Simulation summary

clean (0001) facet of Ru, reaction Hf(NMe2)4 → C8H23HfN4* + H* (by C-H scission; Hf(NMe2)4 = tetrakis(dimethylamido)hafnium) at a full inhibitor layer of aniline (bound by aniline → C6H6N* + ½ H2; 1.9 per nm²), lateral cell area: 1.57 nm² by r²SCAN+rVV10 -> r‡(C–H) for the reacting atoms 1.53 Å, r‡(H–Ru) for the reacting atoms 2.09 Å, r‡(C–Ru) for the reacting atoms 3.23 Å
clean (110) facet of W, reaction HfCpCl3 → C5H4Cl3Hf* + H* (by C-H scission; HfCpCl3 = trichloro(cyclopentadienyl)hafnium) at a full inhibitor layer of aniline (bound by aniline → C6H6N* + ½ H2; 2.0 per nm²), lateral cell area: 1.48 nm² by r²SCAN+rVV10 -> r‡(C–H) for the reacting atoms 1.34 Å, r‡(H–W) for the reacting atoms 1.86 Å, r‡(C–W) for the reacting atoms 2.32 Å